DFT results

Mo(PhMe) adsorbed on Mo(110) precovered with 9.1 O per nm², 1.75 nm² cell by RPBE//rev-vdW-DF2 (remark: the same calculation in rev-vdW-DF2 missed its lab check on clean surfaces; an adsorbate's ring lies on the surface, and has nearly left its metal; the clean surface was searched harder than the layer; the clean surface's cell may differ in width; it binds differently on the clean surface) => change in adsorption energy from the clean surface (positive if weaker) 0.13 eV
CH3OH on acac-precovered Ir(111) (3.1 acac/nm²), 1.61 nm² cell, acac: acetylacetonate by rev-vdW-DF2 (remark: this method missed its lab check on clean surfaces; the layer has a lower arrangement that the search missed; the search may have missed a lower arrangement of the layer; the clean surface's cell may differ in width; it binds differently on the clean surface) => change in adsorption energy from the clean surface (positive if weaker) 0.27 eV
adsorbed NH2NH on Ru(0001) bearing 1.3 preadsorbed 2,4-dimethylpentadienyl (dmpd) groups per nm², 1.59 nm² cell, dmpd: 2,4-dimethylpentadienyl by r2SCAN+rVV10//rev-vdW-DF2 (remark: the same calculation in rev-vdW-DF2 missed its lab check on clean surfaces; the clean surface's cell may differ in width) => change in adsorption energy from the clean surface (positive if weaker) 0.30 eV